- polar orthorhombic Hf₀.₅Zr₀.₅O₂ (space group 29) with a cation-site Sn fraction of 6.25%, (001) film at 0% biaxial strain, one quasi-random Hf15Zr15Sn2O64 cell, single domain, axis 1 the long one and 3 along the polarization as counted from fluorite: r2SCAN+rVV10 (remark: not checked against measurements) stiffness tensor element c11 356 GPa, stiffness tensor element c22 397 GPa, stiffness tensor element c33 383 GPa, stiffness tensor element c23 125 GPa, stiffness tensor element c13 96 GPa, stiffness tensor element c12 138 GPa